First-principles data

Crystal; Symmetry; Method; Energy separation to the next conduction band at the CBM [eV]; Minimum energy spacing between the highest and second-highest valence bands near the band edge [eV]; m_h* along the lightest direction [m₀]; Hole effective mass in the heaviest direction [m₀]; Magnitude of the exchange splitting of the valence band edge [eV]; Splitting between the top two valence bands at the VBM [eV]
Ag₂MgSiS₄; Pc, no. 7; r2SCAN; 1.11; 0.12; 1.43; 2.60; 0.00; 0.23